Calculated properties

an adlayer of atomic Cl on Si-terminated NbSi2(10-12) (1.53 nm² cell) was studied in RPBE//rev-vdW-DF2 (remark: not checked against measurements; the surface itself rearranges; may be far too high, as forms that rebuild the surface were set aside), where its average formation energy per adsorbate at a coverage of 12.4 nm⁻², relative to gas-phase Cl2 equals -1.07 eV.
Co on Ga's site in ZnInGaO4 (space group R3m) was studied in HSE06 (remark: this method missed its lab check on levels), where its ZPL energy for hole capture by the -1 charge state equals 2.04 eV, its lattice relaxation energy for hole capture by the -1 charge state equals 1.10 eV, its mean phonon energy ħω for hole capture at q = -1 equals 61 meV, its lower bound on the Huang–Rhys factor S for hole capture in charge state -1 equals 18.0, its classical hole capture barrier from the configuration coordinate diagram (initial charge -1) equals 0.20 eV and its photoluminescence peak energy for radiative recombination of a valence-band hole with the defect in charge state -1 equals 0.94 eV.
An O atom (bonded to 2 Si of the surface) of reacted O3 (split into O (on Si) and O2 (on Ge and Si)) on H-terminated Si0.5Ge0.5(100)-(2×1) (one H per dimer atom) (0.82 nm⁻² coverage) was studied in r2SCAN ΔSCF on r2SCAN+rVV10 geometries (remark: one random arrangement of the alloy; other products may be lower), where its E_B(O 1s) (adsorbate-free surface E_vac = 0, calibrated to one experimental line) equals 535.98 eV.
Fe migration by the vacancy mechanism in TiSi2 (space group Fddd) (on Ti's site, paired with a vacancy of Ti, axes a < b < c) was studied in r²SCAN, where its iron Bader net charge in the minimum-energy state equals 0.04 e, its μ(Fe) in the lowest-energy state equals 1.67 Bohr magnetons, its ground-state relaxation volume equals -11.2 Å^3, its shortest Fe–Si interatomic distance in the most stable configuration equals 2.46 angstrom and its shortest Fe–Ti interatomic distance in the most stable configuration equals 3.18 angstrom.
Within PBEsol, the band of the rock of CH3 bonded to O (4 modes per cell) at the reacting site after the step O-H* + Si(nPr)(OMe)3 → O-Si(nPr)(OMe)2* + MeOH on α-cristobalite SiO2(101) slab bearing 4.9 single silanols (≡Si-OH) per square nanometer of surface (slab model with a cell area of 1.6 nm²) (remark: such values missed their lab check in r2SCAN+rVV10; the product may have lower forms) is found to have a harmonic vibrational frequency (intensity-weighted average) of 1158 1/cm.
Within PBE0-D3(BJ)//ωB97X-D3(BJ), the gas-phase ion-pair formation e⁻ + MoO2(NH2)2 → MoO2(NH2)⁺ + NH2⁻ + e⁻ (remark: not checked against measurements) is found to have a thermochemical onset at 0 K of 11.72 eV.
A C atom (in C2F3O2; bonded to 2 O and C) of reacted CF3COOH (split into C2F3O2 (on Ti) and H (on N)) on clean (100) surface of TiN (0.86 nm⁻² coverage) was studied in RPBE ΔSCF on r2SCAN+rVV10 geometries (remark: not checked against measurements; other products may be lower), where its C 1s XPS chemical shift vs. C bonded to 2 O and C in CF3COOH vapor with the adsorbate-free substrate's work function added equals -5.94 eV.
Within r²SCAN, an extra Cu atom in amorphous phosphosilicate with eight Si per P (q = +1, average of the lowest-energy sites of the cells) (remark: this method missed its lab check; the glass is a bond-switching model) is found to have a minimum interatomic distance to Cu of 1.90 angstrom.
Within optB88-vdW//rev-vdW-DF2, the CHNH2* → NH2* + CH* reaction on silicon-terminated IrSi(011) (axes b < a < c) (remark: the same calculation in rev-vdW-DF2 missed its lab check) is found to have a barrier height from the adsorbed reactant to the transition state of 0.43 eV.
Within rev-vdW-DF2//r2SCAN+rVV10, the reaction O-H* + Sn(NMe2)4 → O-Sn(NMe2)3* + HNMe2 (first ligand exchange) on hydroxylated monoclinic HfO2(001), with 7.6 bridging OH per nm² (1.06 nm² cell) (remark: r2SCAN+rVV10 missed its lab check on barriers; a barrierless path may exist; crowded by its periodic images) is found to have an E_a from the adsorbed state of 0.01 eV, a transition state energy with respect to the isolated reactants of -1.66 eV and a reverse activation barrier measured from the adsorbed final state of 0.18 eV.
Be-site Mg (MgBe) in bromellite (beryllium oxide) (charge state -2, free-carrier scattering neglected, defect concentration 1 × 10²⁰ cm⁻³) was studied in r2SCAN + T-matrix and Boltzmann transport (remark: this method missed its lab check on dopants that give free carriers; the defect's scattering is probably a little low), where its mode-averaged phonon-defect scattering rate at ν = 3 THz equals 160 ns⁻¹, its mode-averaged phonon-defect scattering rate at ν = 4 THz equals 380 ns⁻¹, its mode-averaged phonon-defect scattering rate at ν = 6 THz equals 160 ns⁻¹, its mode-averaged phonon-defect scattering rate at ν = 8 THz equals 290 ns⁻¹, its mode-averaged phonon-defect scattering rate at ν = 12 THz equals 230 ns⁻¹ and its mode-averaged phonon-defect scattering rate at ν = 16 THz equals 250 ns⁻¹.
the isolated neutral Hg–Hg diatomic system (Φ = V/V_C, with V_C the bare-nucleus Coulomb repulsion, lowest electronic state found) was studied in scalar-relativistic r2SCAN (remark: not checked against measurements), where its screening function χ at an internuclear separation of 1 Å equals 0.00430, its screening function χ at an internuclear separation of 1.1 Å equals 0.00307, its screening function χ at an internuclear separation of 1.2 Å equals 0.00219, its screening function χ at an internuclear separation of 1.3 Å equals 0.00158, its screening function χ at an internuclear separation of 1.4 Å equals 0.00114 and its screening function χ at an internuclear separation of 1.5 Å equals 0.000815.
Within ωB97M-V/C-PCM//B3LYP-D4, the aqueous cleavage of the Si-C bond of Si(OH)3-CH=CH2 (a cluster model of a low-k film, as made or after a plasma) by HF (3 further explicit waters, etchant at 1 mol/L, an alternative to the lowest path found, direct path with no adduct) (remark: this method missed its lab check) is found to have an effective activation Gibbs energy at 25 °C (maximum rise above the lowest preceding minimum, reactants included) of 156.6 kJ/mol.
Within LDA, Si-alloyed polar Pca2₁ Hf0.5Zr0.5O2 with Si on 6.25% of cation sites ((001) film, -3% biaxial strain, Hf15Zr15Si2O64 SQS cell, single domain, axis 1 = long axis, axis 3 ∥ P (fluorite reference)) (remark: not checked against measurements) is found to have an elastic tensor component C44 of 92 GPa, an elastic tensor component C55 of 103 GPa and an elastic tensor component C66 of 145 GPa.
The reaction MoOCl4 → MoCl4* + O* at a full inhibitor layer of butanal (bound by butanal → C4H7O* + ½ H2; 5.9 per nm²) on Mo(110) (clean surface) (1.54 nm² periodic slab model) was studied in rev-vdW-DF2//r2SCAN+rVV10 (remark: not checked against measurements; an unconfirmed saddle; its electronic state is in doubt; the adsorbed precursor is ionized, so this holds only at about one per cell), where its activation barrier relative to the adsorbed state equals 2.29 eV.
Cu substituting for Ru at the coincidence interface of RuAl(110) with Si-terminated 3C-SiC(111) (substituting for Ru 3.2 Å from the interface plane, one solute atom per 1.64 nm², matched at 13:20 surface cells, rotated by 16.1°, SiC strained by 0.8% and -1.3%) was studied in r²SCAN (remark: not checked against measurements; an idealized interface, with no sites tried inside the SiC; the host has moments that may be an artifact), where its ΔE_seg from a substitutional site in bulk RuAl (negative = attractive) equals -0.02 eV.